Calculated properties

rev-vdW-DF2//r²SCAN+rVV10 run on otherwise H-saturated Si(001)(2×1) containing rebonded SB steps, reaction GaCl3(g) → GaCl2* + Cl* (dissociative adsorption) at the two atoms of the upper terrace's last dimer (bare Si and bare Si), A = 4.73 nm² per surface cell (remark: not checked against measurements) finished: pre-reaction adsorption energy, negative when bound = -1.58 eV, overall reaction energy, from the separated reactants to the product = -2.60 eV
transition-state theory on HSE06-D3(BJ)//r²SCAN+rVV10 run on a-SiO₂ with a surface OH coverage of 4.1 per nm², reaction OH* + AcOH → OAc* + H2O (AcOH = acetic acid), cell footprint 1.45 nm², gas pressure set to 10 Pa (remark: r2SCAN+rVV10 missed its lab check on sticking probabilities; one patch of a glass that a learned potential made; the slab has a lower form) finished: log₁₀ of the net reaction rate per surface site (s⁻¹) at 150 °C, side reactions ignored = -1.7, log₁₀ of the net reaction rate per surface site (s⁻¹) at 250 °C, side reactions ignored = -1.6, log₁₀ of the net reaction rate per surface site (s⁻¹) at 350 °C, side reactions ignored = -1.6, log₁₀ of the net reaction rate per surface site (s⁻¹) at 450 °C, side reactions ignored = -1.5
binary-encounter-Bethe (BEB) theory on Hartree-Fock orbitals with an ωB97M-V threshold run on gaseous SnCl2(NMe2)2, name: dichlorobis(dimethylamido)tin (remark: not checked against measurements) finished: k_iz (Maxwellian, T_e = 2 eV) = 5.2e-16 m³/s, k_iz (Maxwellian, T_e = 3 eV) = 4.2e-15 m³/s, k_iz (Maxwellian, T_e = 5 eV) = 2.9e-14 m³/s, k_iz (Maxwellian, T_e = 10 eV) = 1.6e-13 m³/s
optB88-vdW//r²SCAN+rVV10 run on clean tungsten (110) surface, inhibitor layer of trimethylamine (bound by NMe3 → C3H8N* + ½ H2), A = 1.48 nm² per cell (remark: r2SCAN+rVV10 missed its lab check on layers' densities and losses; its electronic state is in doubt) finished: differential reaction energy per molecule between coverages of 1.3 and 2 nm⁻² = -0.90 eV, differential reaction energy per molecule between coverages of 2 and 2.7 nm⁻² = -1.02 eV, differential reaction energy per molecule between coverages of 2.7 and 3.4 nm⁻² = -0.11 eV, differential reaction energy per molecule between coverages of 3.4 and 4 nm⁻² = 0.20 eV
harmonic transition-state theory on r²SCAN+rVV10//rev-vdW-DF2 run on reaction of adsorbed Al(C₂H₅)₃Cl with adsorbed TiCl₃ to give adsorbed Al(C₂H₅)₂Cl and adsorbed Ti(C₂H₅)Cl₃ on Al-terminated γ-TiAl(110) (remark: the same calculation in rev-vdW-DF2 missed its lab check on barriers; the barrier may be too low, as DFT didn't follow the whole path; the slab's lower magnetic state isn't used) finished: log10 of the reverse rate constant in s⁻¹ at 300 °C, per site at unit coverages = 2.3
r²SCAN+rVV10 run on hydroxylated m-HfO₂(1̄11) with 2.3 terminal and 2.3 bridging OH groups per nm², reaction O-H* + Hf(OtBu)4 → O-Hf(OtBu)3* + tBuOH (first ligand exchange), A = 1.31 nm² per surface cell finished: ΔZPE_ads before reaction = -0.02 eV, ZPE(separated products) − ZPE(separated reactants) = 0.00 eV
PBEsol run on Ti segregated at the Σ5 (210)[001] symmetric tilt grain boundary in bcc Mo, area per solute atom of 0.89 nm² (remark: the same calculation in r2SCAN missed its lab check) finished: solute binding energy at the most stable site relative to a substitutional site in bulk Mo, negative if bound = 0.06 eV
LAK + Landauer transport run on interstitial O at the asymmetric 86° grain boundary (8 -9 1 5)/(4 -3 -1 -15) in hcp Ru, site ranked 58 of 143 from the most stable by a learned potential, 0.97 solute atoms per nm² (remark: the same calculation in r2SCAN missed its lab check on pure metals' clean boundaries) finished: excess specific resistance relative to the clean boundary = 0.052 fΩ m², specific resistance (resistance × area) = 0.874 fΩ m², average probability that an electron coming from the (8 9̄ 1 5) grain is reflected = 56.1 %, average probability that an electron coming from the (4 3̄ 1̄ 1̄5) grain is reflected = 61.8 %, area-normalised Landauer conductance, G/A = 0.6747 ×10¹⁵ S/m²
optB88-vdW//rev-vdW-DF2 run on an adlayer of NH on Al/Ni-terminated NiAl(110), 0.94 nm² cell (remark: not checked against measurements) finished: adsorbate formation energy averaged over the layer, 1.1 nm⁻², with chemical potentials set by NH₃(g) and H₂(g) = -0.42 eV, adsorbate formation energy averaged over the layer, 6.4 nm⁻², with chemical potentials set by NH₃(g) and H₂(g) = -0.54 eV, adsorbate formation energy averaged over the layer, 8.5 nm⁻², with chemical potentials set by NH₃(g) and H₂(g) = -0.56 eV
ωB97M-V//ωB97X-D3(BJ) run on gaseous YI(OH), name: hydroxoiodoyttrium (remark: not checked against measurements) finished: IE_ad = 6.04 eV
HSE06 run on A-type La₂O₃, (Hᵢ–Al_La) defect complex, most stable geometry for each charge state (remark: not checked against measurements) finished: lowest eigenvalue of the elastic dipole tensor in charge state -1, with the Fermi level at the VBM (positive for lattice expansion) = -6.0 eV, intermediate principal component of the defect elastic dipole in charge state -1, Fermi energy at the valence-band maximum, positive for a defect that expands the host = -3.9 eV, maximum principal elastic dipole, charge -1, E_F − E_VBM = 0 (positive for expansion) = 3.1 eV
r²SCAN+rVV10//rev-vdW-DF2 run on reaction 3 MoCl5(g) + SiCl4(g) + 19/2 H2(g) → Mo3Si(s) + 19 HCl(g) (remark: this method missed its lab check, putting depositions too far uphill) finished: ΔE_el for the reaction = 4.10 eV, reaction Gibbs energy at 200 °C with all gaseous species at partial pressures of 1 bar = 0.30 eV, reaction Gibbs energy at 300 °C with all gaseous species at partial pressures of 1 bar = -0.50 eV, reaction Gibbs energy at 400 °C with all gaseous species at partial pressures of 1 bar = -1.28 eV